Simulation summary

r2SCAN meta-GGA run on yttrium at the Σ5 (310)[001] symmetric tilt grain boundary in bcc molybdenum, most compressed Mo substitutional site, solute coverage 1/0.78 nm⁻² (remark: this method missed its lab check) finished: segregation energy from a substitutional site in bulk Mo (negative if bound) = 0.03 eV
r2SCAN ΔSCF on r2SCAN+rVV10 geometries run on pristine (010) facet of Pnma NiSi (smallest lattice constant b), C atom (bonded to 2 H, N and C; one of 6 alike) of intact adsorbed Ta(NtBu)(NEt2)3, coverage 0.44 × 10¹⁴ cm⁻² (remark: its lab check passed, but had no case like this; the thin slab distorts; the surface is metastable, as it has a lower form) finished: core-level C 1s binding energy (from the Fermi level, calibrated to one measured line) = 286.28 eV
r2SCAN meta-GGA run on tungstenite (WS₂) (space group P6₃/mmc), Hᵢ–Mo_W pair, 2H polytype, experimental lattice constants, charge state -1 (remark: such values missed their lab check, which had only other elements) finished: initial-state S 2p binding-energy shift from the perfect crystal (mean over 2 atoms 4.1 Å from the defect's centre) = -0.54 eV, initial-state S 2p binding-energy shift from the perfect crystal (one atom 4.2 Å from the defect's centre) = -0.42 eV, initial-state W 4f binding-energy shift from the perfect crystal (one atom 4.7 Å from the defect's centre) = -0.40 eV, initial-state S 2p binding-energy shift from the perfect crystal (one atom 5.1 Å from the defect's centre) = -0.17 eV
DD-r2SCAN run on diamond cubic Si, Zn_Si–As_Si pair, N↑ − N↓ equivalent to 1 μB at q = 0 and 0 μB at q = -1 finished: mass-weighted displacement ΔQ between the charge states (0/-1) = 1.26 amu^½ Å, largest displacement of an atom between the charge states (0/-1) = 0.07 Å
ωB97M-V/C-PCM//B3LYP-D4 run on NH₃-mediated Si–O bond hydrolysis in Si(OSiH₃)(OH)F–OSiH₃ (SiO₂ cluster model) in water, extra explicit waters: 3, etchant: 1 M, mechanism: associative (remark: this method missed its lab check) finished: Gibbs energy barrier at 25 °C (largest rise from the reactants or any minimum reached first) = 53.5 kJ/mol, log10 of the Eyring rate per bond in s⁻¹ (25 °C, 1 mol/L of etchant) = 3.4
DFT (PBEsol) run on NiSi₂ (space group Fm3̄m), Tiᵢ (remark: not checked against measurements; the real crystal may never be dilute in its defects) finished: formation energy relative to that of Ti's most stable site (extreme Si-rich limit, where a native defect costs no energy) = 0.15 eV
r2SCAN meta-GGA run on MoN (space group Pnma), F bound to the N vacancy, F coordinated by 6 Mo and 2 N (remark: rough, from a coarse k-mesh) finished: relaxation volume = 5.0 Å³
r2SCAN on HSE06 geometries run on m-ZrO₂, V_O–Sr_Zr pair, charge -1, spin 1/2, on the O site with 3 Zr at a mean 2.09 Å, about C1 symmetry, nucleus: Zr with 6 O at 2.07 to 2.18 Å, with the most spin finished: net spin on the atom (in its Voronoi cell) = 0.292 electrons
r2SCAN+rVV10//rev-vdW-DF2 run on dissociation of SiH₂Cl₂* into SiH₂Cl* and Cl* on the Si-terminated C54 TiSi₂(111) surface precovered with 5.9 I atoms/nm², in-plane cell area 1.36 nm² (remark: the same calculation in rev-vdW-DF2 missed its lab check on clean surfaces' barriers; the surface itself rearranges; the layer rearranges into a lower form than its reference; the layer has a lower arrangement that the search missed; counts from the reactant's rearranged layer; the saddle is mainly another motion than the bond's breaking) finished: activation barrier from the adsorbed reactant = 1.37 eV
transition-state theory on r2SCAN+rVV10 run on a-Y₂O₃, reaction Y-O + H2 → Y-H + H-O of one molecule with one Y-O bond, attack on the Y of an YO6 unit at one 2.32 Å bond chosen for a low saddle point, leaving O shared by 3 Y at 96° and 131° to that bond (remark: not checked against measurements; a learned potential made the glass; other bonds change too; may be several orders of magnitude too high; the search is unsure in glasses with a metal; includes the molecule's move from another atom, where it may react more easily; no tunnelling or back reaction) finished: log10 of the rate constant in s⁻¹ (once the molecule is beside the bond, 25 °C) = 12.1
harmonic transition-state theory on r2SCAN+rVV10//rev-vdW-DF2 run on the reaction Al(CH3CH(CH2)CH3)(hfac)* → Al(CH3CH(CH2)CH3)* + hfac* on Al/Cu-terminated θ-CuAl2(101), hfac: hexafluoroacetylacetonate (remark: the same calculation in rev-vdW-DF2 missed its lab check on barriers; the saddle has no imaginary mode on a rigid slab) finished: log10 of the forward rate constant in s⁻¹ (200 °C) = -1.1, log10 of the forward rate constant in s⁻¹ (300 °C) = 1.5, log10 of the forward rate constant in s⁻¹ (400 °C) = 3.3
LAK on r2SCAN geometries run on amorphous In-Ga mixed oxide with a molar In-to-Ga ratio of 1:5, O atom (bonded to 3 Ga at 1.82 to 1.99 Å), quenched structure 6, no defects (remark: such values missed their lab check; a learned potential made the glass) finished: quadrupole coupling C_Q of ¹⁷O = 5.00 MHz
r2SCAN+rVV10//rev-vdW-DF2 run on MoCl₅ adsorbed on H-precovered (14.8 nm⁻²) Si-terminated Mo₃Si(110), in-plane cell area 1.35 nm² (remark: the same calculation in rev-vdW-DF2 missed its lab check on clean surfaces; the layer rearranges into a higher form than its reference, and a lower one may exist) finished: adsorption energy (negative if bound) = -3.60 eV
r2SCAN+rVV10//rev-vdW-DF2 run on atomic O adsorbed on Ir(111) precovered with 1.9 hfac per nm², 1.61 nm² cell, hfac: hexafluoroacetylacetonate (remark: the same calculation in rev-vdW-DF2 missed its lab check on clean surfaces; the clean surface's cell may differ in width) finished: change in adsorption energy from the clean surface (positive if weaker) = 0.14 eV
HSE06 hybrid DFT run on wurtzite AlN, Mg_Al–Li_Al pair, charge 0, spin 3/2, about Cs symmetry, nucleus: Al with 4 N at 1.87 to 1.89 Å, 3.74 Å from the atom with the most spin, mean of 2 alike finished: quadrupole coupling eQVzz/h of ²⁷Al = 4.05 MHz, field-gradient asymmetry η = 0.62, net spin on the atom (in its Voronoi cell) = -0.003 electrons, net s spin on the atom (in its PAW sphere) = -0.003 electrons, net p spin on the atom (in its PAW sphere) = -0.005 electrons, net d spin on the atom (in its PAW sphere) = 0.004 electrons
r2SCAN meta-GGA run on amorphous phase of In-Ga-Zn-O with 2:1:3 cation stoichiometry, O atom (bonded to 2 In and 2 Zn; 2.46 Å from the defect) at an O vacancy with one H 2.2 Å away (charge -1; as H on metal; the missing O was bonded to 1 Ga and 2 Zn; the metals nearest to the vacant site are In at 1.6 Å, In at 1.8 Å, Ga at 2.5 Å, Zn at 2.6 Å and Zn at 3.2 Å) (remark: not checked against measurements; a learned potential made the glass; the structure isn't a minimum in HSE06; metals trap two of the electrons, and in HSE06 such forms are almost never as stable as charge +1; includes a lasting rearrangement of the glass; without the cell's charged background, about 0.2 eV higher per unit of positive charge; with the core hole its sign may differ) finished: initial-state O 1s binding-energy shift (relative to its element's mean in the defect-free film) = 0.30 eV, initial-state O 1s binding-energy shift (relative to the same atom without the defect) = -0.06 eV
optB86b-vdW run on parallel bilayer of GaSe-type AlTe midway between AbbA BccB and AbbA CaaC stacking, atomic planes listed from the bottom, A/B/C for anions and a/b/c for cations (remark: not checked against measurements; sensitive to the choice of valence shells) finished: energy relative to AbbA BccB stacking = 18.50 meV per unit cell, interlayer spacing between the facing atomic planes = 3.614 Å
RPBE//rev-vdW-DF2 run on dissociation of adsorbed Al(CH₃)₂Cl into adsorbed Al(CH₃)₂ and Cl on PF₃-precovered Al/Ir-terminated IrAl(110) (2.9 PF₃/nm²), in-plane cell area 1.02 nm² (remark: no saddle was found on the path; the clean surface's value is doubtful) finished: energy of the proposed path's top less that on the clean surface, both relative to the gas = 0.72 eV
DFT (PBEsol) run on wurtzite BeO containing 25 at.% zinc relative to total cations, fully relaxed, single Be₃₆Zn₁₂O₄₈ SQS (remark: not checked against measurements) finished: electromechanical coupling kt² = 1.3 %
RPBE//r2SCAN+rVV10 run on silanol-terminated SiO₂(101) in the α-cristobalite structure, αOH = 4.9 OH/nm² (single silanols only), reaction O-GaEt2* + OH → O-GaEt(OH)* + Et (ligand's substitution by a radical; following O-H* + GaEt3 → O-GaEt2* + C2H6; the grafted Ga is bonded to one O and one OH of the surface), A = 1.63 nm² per surface cell (remark: not checked against measurements) finished: reaction energy (from the separated reactants to the separated products) = -1.92 eV, reaction energy (from the separated reactants to the separated products, at the best site found) = -2.10 eV, reaction energy (from the separated reactants to the adsorbed products, before desorption) = -1.80 eV, desorption energy of the gaseous product = -0.13 eV
PBEsol on HSE06 geometries run on baddeleyite-type HfO₂, Y_Hf–Sn_Hf pair, charge 0, spin 1/2, about C1 symmetry, nucleus: Hf with 7 O at 2.03 to 2.20 Å, 2.2 Å from the atom with the most spin finished: net spin on the atom (in its Voronoi cell) = -0.005 electrons
r2SCAN+rVV10 run on 8-formula-unit perovskite SrZrO₃ cell containing 2 Na in place of Sr and 1 vacant O site, most stable configuration found, stress-free, Pm symmetry, pseudocubic setting (a ≤ b ≤ c) (remark: not checked against measurements; the cell is polar, so this may be a frozen ferroelectric's response; includes local shifts around the defects) finished: ionic polarization from formal charges = 5.9 μC/cm²
r2SCAN + harmonic transition-state theory run on Si₂Ge≡Ge• centre near the SiO₂/relaxed Si₀.₇₅Ge₀.₂₅(001) interface, 0.9 Å into the Si0.75Ge0.25 from interface 1, total charge 0, reaction: Ge-H → bare Ge + H in a nearby bond (remark: one path at one site in one model; only H's modes are counted, with one too many at the saddle; no tunnelling; the same calculation in HSE06 missed its lab check) finished: kinetic isotope effect on the forward rate, hydrogen over deuterium (at 125 °C) = 1.1, kinetic isotope effect on the forward rate, hydrogen over deuterium (at 400 °C) = 1.1
HSE06-D3(BJ)//r2SCAN+rVV10 run on YF₃(010) surface, reaction YBr2* + F* + SiBr4(g) → YBr3* + SiFBr3(g) at a top Y atom (originally bonded to 8 F), surface area of 1.66 nm² per cell (remark: not checked against measurements) finished: reaction energy of the ligand's uptake = -0.46 eV
RPBE//r2SCAN+rVV10 run on initially bare TiN(100), after adsorbing 1.4 I per nm², reaction I(g) → I(surface), 0.71 nm² cell (remark: not checked against measurements) finished: mean reaction energy (from zero up to this coverage) = -2.48 eV
LAK on r2SCAN geometries run on amorphous In-Ga mixed oxide with a molar In-to-Ga ratio of 2:1, O atom (bonded to 2 In and 1 Ga; 3.58 Å from the defect) at an O vacancy (charge 0; the missing O was bonded to 3 In and 1 Ga; nearest metals In at 2.0 Å, In at 2.1 Å, In at 2.1 Å, Ga at 2.3 Å and Ga at 4.0 Å) (remark: such values missed their lab check; a learned potential made the glass; it may ionize in a larger cell) finished: quadrupole coupling C_Q of ¹⁷O = 4.42 MHz
r2SCAN meta-GGA run on boundary diffusion of B along the commensurate (coincidence) Ir(111)/3C-SiC(111) interface, Si termination, lattices matched 4:3 by surface cells, in-plane rotation 30°, SiC lattice strained to fit by 1.9% and 1.9% (remark: this method missed its lab check; an idealized interface) finished: activation energy including any defect formation (along [-101]) = 2.16 eV, activation energy including any defect formation (along [1-21]) = 2.16 eV, activation energy in the easiest direction minus the bulk's = -0.24 eV, activation energy in the easiest direction minus the bulk's, plus the segregation energy = -1.44 eV
DFT (PBEsol) run on an NbOI2-type monolayer of NbOClBr (Cl and Br on alternate bridges, with the metals paired across Cl), in a form with the cell's two metals shifted opposite ways, on the polar form's lattice (remark: not checked against measurements) finished: energy relative to the polar form = 7.49 meV per 8-atom cell
r2SCAN-D4/SMD//B3LYP-D4 run on aqueous Si–Si oxidation with ClO⁻ as the oxidant at the SiF₂-Si edge unit of a Si(100) cluster model (ten-atom Si cage, dangling bonds saturated with hydrogen), extra explicit H2O: 3, etchant: 1 mol/L, mechanism: one-step oxidation (remark: this method missed its lab check; in ωB97M-V/SMD it lies below a neighboring minimum, so is no barrier from that side) finished: Gibbs energy of the transition state relative to the separated reactants (2 Si-O bonds form, Si-Si breaks and O-Cl breaks, 25 °C) = 30.7 kJ/mol
ωB97X-D3(BJ) run on product complex of the gas-phase protolysis MnCp2 + HI → MnCpI + CpH, sextet finished: Mn-C distance (bond that the reaction breaks) = 2.68 Å, Mn-C Mayer bond order (bond that the reaction breaks) = 0.31, H-I distance (bond that the reaction breaks) = 5.38 Å, H-I Mayer bond order (bond that the reaction breaks) = 0.00, Mn-I distance (bond that the reaction forms) = 2.57 Å, Mn-I Mayer bond order (bond that the reaction forms) = 0.98
optB88-vdW//rev-vdW-DF2 run on decomposition of surface-bound RhF₆ to surface-bound RhF₅ and F on Rh(111) with 9.9 coadsorbed Si atoms per nm², in-plane cell area 1.01 nm² (remark: the same calculation in rev-vdW-DF2 missed its lab check on clean surfaces' barriers; further bonds break past the saddle) finished: energy of the transition state relative to the gas-phase reactant = -7.52 eV, energy of the transition state less that on the clean surface, both relative to the gas = -3.51 eV
LAK on r2SCAN geometries run on a-InGaZnO₄ cooled at a rate of 270 × 10¹² K/s, Zn atom (bonded to 4 O; 2.63 Å from the defect) at an O vacancy with one H 3.6 Å away (charge -1; as H on metal; the missing O was bonded to 2 In and 1 Ga; the metals nearest to the vacant site are Zn at 1.5 Å, In at 1.9 Å, Zn at 2.1 Å, Zn at 2.6 Å and Ga at 3.0 Å) (remark: such values missed their lab check; a learned potential made the glass; metals trap two of the electrons, and in HSE06 such forms are almost never as stable as charge +1; includes a lasting rearrangement of the glass) finished: quadrupole coupling C_Q of ⁶⁷Zn = 36.2 MHz